DFT results

Zr3WIn2C2 (space group P3m1) was studied in PET-MAD-S 1.6 (machine-learned potential), where its bulk modulus B_0 equals 119 GPa.
orthorhombic RuCu2 (space group Immm) was studied in DFT-PBEsol, where its bulk resistivity at room temperature equals 11.7 μΩ·cm.
antiperovskite Mg3NAs (P = 5 GPa) was studied in hybrid DFT (HSE06), where its calculated minimum vertical band gap equals 2.309 eV.
orthorhombic SnGeSi4 (space group Imm2) (P = 2 GPa) was studied in PET-OMat-S (machine-learned potential), where its average κ_L at 300 K equals 42.15 W/m·K and its κ_l,avg (300 K, no isotope scattering) equals 47.05 W/m·K.
Within DFT (LDA), tetragonal ordered Ba0.25Sr0.75ClBr (space group I4mm) is found to have a formation enthalpy of -2.61 eV/atom.
Within r²SCAN+SOC, trigonal Sn7Ge3PbSi (space group P3m1) is found to have a volume per atom of 31.1 Å^3/atom.
Within hybrid DFT (HSE06), trigonal Cu2HfP2 (space group P-3m1) (remark: without LO-TO splitting) is found to have a highest optical phonon frequency at Γ of 351 1/cm.
Within DFT (LDA), tetragonal Ba2CaSiO5 (space group P-42m) (remark: doubtful: it includes the strain energy of another functional's geometry) is found to have an enthalpy of mixing ΔH_mix from the P-43m end members Ba3SiO5 and Ca3SiO5 of 57.71 meV atom⁻¹.
Within DFT (LDA), tetragonal ordered Cd0.25Hg0.25Zn0.5Te (space group P-4m2) (remark: doubtful: it includes the strain energy of another functional's geometry) is found to have a formation enthalpy of -0.27 eV/atom.
Ge2Si (space group I41/amd) (-1% biaxial strain in the (110) plane) was studied in DFT (LDA), where its volume per atom equals 21.1 Å^3/atom.
Within MS-B86bl, trigonal BaMg2N2 (space group P-3m1) (P = 9 GPa) is found to have a volume per atom of 14.7 Å^3/atom.
2H-barium nickelate (under biaxial strain of +2% in the (0001) plane) was studied in DFT-PBEsol, where its frequency of the lowest Γ-point optical mode (negative values denote imaginary frequencies) equals -31.53 1/cm.
TaVSn2 (space group I4mm) was studied in hybrid DFT (HSE06), where its volume per atom equals 20.6 Å^3/atom.
Within Hartree-Fock, Rb2MnGeS4 (space group I-42m) is found to have a volume per atom of 29.9 Å^3/atom.
Within PBE0, tetragonal CsKS (space group P4/nmm) is found to have a calculated minimum vertical band gap of 4.158 eV.
Within HSEsol, Hf2ZrTiO8 (space group Cmm2) is found to have a calculated E_g of 4.35 eV.